Computed values

orthorhombic Rb2SSe2 (No. 36) by r2SCAN+rVV10 -> selenium electric field gradient (V_zz) 62.9 ×10²¹ V/m², (V_xx − V_yy)/V_zz at the Se site 0.05, sulfur electric field gradient (V_zz) -27.7 ×10²¹ V/m², (V_xx − V_yy)/V_zz at the S site 0.45, abs(C_Q) for S 46.4 MHz, highest S NQR frequency 24.0 MHz
tetragonal As2CuSr (No. 129) by DFT (r2SCAN) -> strontium electric field gradient (V_zz) -1.32 ×10²¹ V/m², (V_xx − V_yy)/V_zz at the Sr site 0.00, abs(C_Q) for Sr 9.74 MHz, highest Sr NQR frequency 1.62 MHz, copper electric field gradient (V_zz) 1.67 ×10²¹ V/m², (V_xx − V_yy)/V_zz at the Cu site 0.00
tetragonal Ir3MnTi4 (No. 139) by DFT (r2SCAN) -> titanium electric field gradient (V_zz) -0.49 ×10²¹ V/m², (V_xx − V_yy)/V_zz at the Ti site 0.98, abs(C_Q) for Ti 2.90 MHz, highest Ti NQR frequency 0.557 MHz, manganese electric field gradient (V_zz) 1.07 ×10²¹ V/m², (V_xx − V_yy)/V_zz at the Mn site 0.00
cubic CoCu6O8 (No. 225) by r2SCAN+U -> copper electric field gradient (V_zz) -2.40 ×10²¹ V/m², (V_xx − V_yy)/V_zz at the Cu site 0.52, abs(C_Q) for Cu 12.8 MHz, highest Cu NQR frequency 6.67 MHz, cobalt electric field gradient (V_zz) 0.00 ×10²¹ V/m², oxygen electric field gradient (V_zz) -9.30 ×10²¹ V/m²
rhombohedral AsKO8P2 (No. 148) by DFT (r2SCAN) -> potassium electric field gradient (V_zz) 2.57 ×10²¹ V/m², (V_xx − V_yy)/V_zz at the K site 0.00, abs(C_Q) for K 3.74 MHz, highest K NQR frequency 1.87 MHz, arsenic electric field gradient (V_zz) 0.29 ×10²¹ V/m², (V_xx − V_yy)/V_zz at the As site 0.00
scheelite-type AgTcO4 (I41/a) by DFT (r2SCAN) -> oxygen electric field gradient (V_zz) 4.22 ×10²¹ V/m², (V_xx − V_yy)/V_zz at the O site 0.51, abs(C_Q) for O 2.61 MHz, highest O NQR frequency 0.749 MHz
rhombohedral Mo3Nb2Ta2 (No. 166) by DFT (r2SCAN) -> niobium electric field gradient (V_zz) -1.62 ×10²¹ V/m², (V_xx − V_yy)/V_zz at the Nb site 0.00, abs(C_Q) for Nb 12.5 MHz, highest Nb NQR frequency 2.08 MHz
PuIBr (C2/m) by r2SCAN+rVV10 -> iodine electric field gradient (V_zz) 4.79 ×10²¹ V/m², (V_xx − V_yy)/V_zz at the I site 0.50, abs(C_Q) for I 79.7 MHz, highest I NQR frequency 22.9 MHz, bromine electric field gradient (V_zz) 2.16 ×10²¹ V/m², (V_xx − V_yy)/V_zz at the Br site 0.79
triclinic C10H10Cl6N2O2U (No. 2) by r2SCAN+rVV10 -> oxygen electric field gradient (V_zz) 0.38 ×10²¹ V/m², (V_xx − V_yy)/V_zz at the O site 0.15, abs(C_Q) for O 0.235 MHz, highest O NQR frequency 0.070 MHz
Ca4PtAg (P4/mmm) by DFT (r2SCAN) -> calcium electric field gradient (V_zz) -0.69 ×10²¹ V/m², (V_xx − V_yy)/V_zz at the Ca site 0.78, abs(C_Q) for Ca 0.677 MHz, highest Ca NQR frequency 0.136 MHz, silver electric field gradient (V_zz) -1.11 ×10²¹ V/m², (V_xx − V_yy)/V_zz at the Ag site 0.00
orthorhombic CaCuGe2SiSr (No. 69) by DFT (r2SCAN) -> strontium electric field gradient (V_zz) 0.78 ×10²¹ V/m², (V_xx − V_yy)/V_zz at the Sr site 0.37, abs(C_Q) for Sr 5.72 MHz, highest Sr NQR frequency 0.942 MHz, calcium electric field gradient (V_zz) -0.24 ×10²¹ V/m², (V_xx − V_yy)/V_zz at the Ca site 0.74
monoclinic C15H15FN2OS (No. 9) by r2SCAN+rVV10 -> oxygen electric field gradient (V_zz) -14.4 ×10²¹ V/m², (V_xx − V_yy)/V_zz at the O site 0.50, abs(C_Q) for O 8.93 MHz, highest O NQR frequency 2.56 MHz, sulfur electric field gradient (V_zz) 17.3 ×10²¹ V/m², (V_xx − V_yy)/V_zz at the S site 0.83
trigonal As2C2TiV3 (No. 156) by DFT (r2SCAN) -> titanium electric field gradient (V_zz) 1.44 ×10²¹ V/m², (V_xx − V_yy)/V_zz at the Ti site 0.00, abs(C_Q) for Ti 8.60 MHz, highest Ti NQR frequency 1.84 MHz
rhombohedral CsNdS2 (No. 166) by r2SCAN+rVV10 -> cesium electric field gradient (V_zz) -15.1 ×10²¹ V/m², (V_xx − V_yy)/V_zz at the Cs site 0.00, abs(C_Q) for Cs 1.25 MHz, highest Cs NQR frequency 0.269 MHz, sulfur electric field gradient (V_zz) -0.018 ×10²¹ V/m², (V_xx − V_yy)/V_zz at the S site 0.00
orthorhombic AuSb2Y5 (No. 62) by r2SCAN+rVV10 -> antimony electric field gradient (V_zz) -5.17 ×10²¹ V/m², (V_xx − V_yy)/V_zz at the Sb site 0.91, abs(C_Q) for Sb 67.9 MHz, highest Sb NQR frequency 18.2 MHz
Y2Cu3Zn4 (Fmmm) by DFT (r2SCAN) -> yttrium electric field gradient (V_zz) -1.67 ×10²¹ V/m², (V_xx − V_yy)/V_zz at the Y site 0.07, zinc electric field gradient (V_zz) -3.72 ×10²¹ V/m², (V_xx − V_yy)/V_zz at the Zn site 0.39, abs(C_Q) for Zn 11.0 MHz, highest Zn NQR frequency 3.20 MHz